{"compound": "non-crystalline Ga-Zn oxide of metal composition Ga:Zn = 1:5", "system": "Ga atom (neighbours O at 1.84, 1.85 and 1.88 Å; nearest metal Zn at 2.83 Å; 1.7 Å from the defect) with the most spin in its sphere at an O vacancy holding one H (charge 0; as H on metal; the missing O was bonded to 1 Ga and 3 Zn; nearest metals Ga at 1.7 Å, Zn at 2.0 Å, Zn at 2.0 Å, Zn at 2.2 Å and Zn at 3.1 Å)", "method": "HSE06 on r2SCAN geometries", "remark": "not checked against measurements; a learned potential made the glass; this method's Ga and In couplings were 30 to 70% too small in two measured radicals; the isotropic part lacks core polarization; this form is never the stable one in HSE06", "isotropic ⁶⁹Ga hyperfine coupling [MHz]": 1610, "principal ⁶⁹Ga hyperfine value (smallest in size) [MHz]": 1541, "principal ⁶⁹Ga hyperfine value (middle in size) [MHz]": 1543, "principal ⁶⁹Ga hyperfine value (largest in size) [MHz]": 1747}
{"compound": "non-crystalline Ga-Zn oxide of metal composition Ga:Zn = 5:1", "system": "Ga atom (neighbours O at 1.88, 1.90 and 1.90 Å; nearest metal Ga at 2.83 Å; 1.98 Å from the defect) with the most spin in its sphere at an O vacancy (charge +1; the missing O was bonded to 3 Ga; nearest metals Ga at 2.0 Å, Ga at 2.4 Å, Ga at 2.5 Å, Ga at 3.1 Å and Zn at 3.5 Å)", "method": "DFT (r2SCAN)", "remark": "not checked against measurements; a learned potential made the glass; this method's Ga and In couplings were 30 to 70% too small in two measured radicals; the isotropic part lacks core polarization; this form is never the stable one in HSE06", "isotropic ⁶⁹Ga hyperfine coupling [MHz]": 3844, "principal ⁶⁹Ga hyperfine value (smallest in size) [MHz]": 3764, "principal ⁶⁹Ga hyperfine value (middle in size) [MHz]": 3765, "principal ⁶⁹Ga hyperfine value (largest in size) [MHz]": 4003}